Calculated properties

1. interstitial H in amorphous In-Zn oxide (In:Zn = 1:3), mean over samples, Fermi level at the conduction band minimum, against ½H2: HSE06 (relaxed in HSE06) (remark: a learned potential made the glass; the activation energy is too high, to judge by measurements) lowest formation energy plus long-range migration barrier (charge +1) 0.05 eV
2. interstitial H in amorphous In-Sn-Zn oxide (In:Sn:Zn = 4:1:1), 150-atom sample no. 3, Fermi level at the conduction band minimum, against ½H2: HSE06 (relaxed in HSE06) (remark: a learned potential made the glass; the activation energy is too high, to judge by measurements on In-Ga-Zn oxides; the highest saddle's energy is only estimated) lowest formation energy plus long-range migration barrier (charge +1) -0.29 eV
3. amorphous indium tungsten oxide (In:W = 14:1 in atomic ratio) with interstitial hydrogen, mean over samples, Fermi level at the conduction band minimum, against ½H2: HISS (remark: a learned potential made the glass; the activation energy is too high, to judge by measurements on In-Ga-Zn oxides) lowest formation energy plus long-range migration barrier (charge +1) 0.21 eV
4. amorphous indium zinc oxide (In:Zn = 1:2 in atomic ratio) with interstitial hydrogen, 156-atom sample no. 4, Fermi level at the conduction band minimum, against ½H2: HSE06 (relaxed in HSE06) (remark: a learned potential made the glass; the activation energy is too high, to judge by measurements) lowest formation energy plus long-range migration barrier (charge +1) 0.00 eV